First-principles data

amorphous SiO2 dried to 1.4 free OH per nm², with strained Si atoms exposed, reaction O-H* + Ge2H6 → O-GeH3* + GeH4, 1.45 nm² cell; r2SCAN+rVV10 (remark: one patch of a glass that a learned potential made; the slab has a lower form); d(Ge–O) of the new bond in the product 1.78 angstrom
3C-SiC (space group F-43m), Nb on Si's site, charge +1, no free-carrier scattering; r2SCAN + T-matrix and Boltzmann transport (remark: this method missed its lab check on dopants that give free carriers; the defect's scattering is probably a little low; may not be converged in the phonon mesh; rough, as it's largely extrapolated to long waves); lattice thermal conductivity at 300 K for a defect concentration of 1 × 10²¹ cm⁻³ 78.7 W/mK